r2SCAN run on Ti2N (P42/mnm), added Si atom, having taken the site of one N, which it pushed off finished: magnetic moment of Si = 0 μB, relaxation volume = 19.1 Å³, shortest Si-Ti distance = 2.27 Å